Simulation summary

Formula & Space group & Theory & Remark & Energy of mixing from NbN and TaN in the Pm-3m structure [meV/atom] \\
\hline
Nb$_2$TaN$_3$ & P4/mmm & PBEsol & doubtful: the cell and its end members may not have kept one structure & -2.440 \\
TaNbN2 & Fmmm & PET-OMAD-S (machine-learned potential) & doubtful: the cell and its end members may not have kept one structure & -2.711 \\
NbTa$_5$N$_6$ & I4/mmm & PBEsol & doubtful: the cell and its end members may not have kept one structure & -2.109 \\